Simulation summary

According to HSE06, a polar-face SiO$_{2}$/4H-SiC structure with one Si atom near the interface replaced by Hf (2.5 Å into the amorphous SiO2 from interface 2, the C face, (000-1), of 4H-SiC against SiO2, at a site bonded to 1 C + 3 O) (remark: one site in one model; its rebonding leaves an atom further out short of a bond; this method missed its lab check) has an A$_{iso}$(C$\bar{1}$3) at the site of maximum spin density, q = +1 of 101.4 MHz.